First-principles data

When an O vacancy holding one H in amorphous In-Ga-Mg oxide (In:Ga:Mg = 1:1:1) (12 sampled sites that can trap electrons, Fermi level at the conduction band minimum) is calculated with HISS (remark: a learned potential made the glass; not checked against measurements), the fraction of sites for which q = -1 is the stable charge state is 58 % and the fraction of sites for which q = +1 is the stable charge state is 42 %.